Formula	Symmetry	Theory	Theoretical electronic band gap [eV]
NbTiS3Te	P3m1	HSE06+D3(BJ)	0.0